BeLi₂F₄ in Fd3̄m / hybrid DFT (HSE06) / computed band gap Eg 11.39 eV
Ta₃K₂Cl₉ in C2/m / hybrid DFT (HSE06) / computed band gap Eg 1.88 eV
C₃H₆PN in P1 / r²SCAN+D4 / computed band gap Eg 4.44 eV
LuSr₂SbO₆ in I4/m / DD-r²SCANH with spin-orbit coupling / computed band gap Eg 6.91 eV
Ni₂Mg₄GeO₈ in I4/mmm / hybrid DFT (HSE06) / computed band gap Eg 4.95 eV
WTeO₅ in P2₁ / hybrid DFT (HSE06) / computed band gap Eg 3.59 eV
U₃B₂C in P3m1 / DFT (r2SCAN) / computed band gap Eg 0.00 eV
NH₄P in P1̄ / r²SCAN+D4 / computed band gap Eg 3.23 eV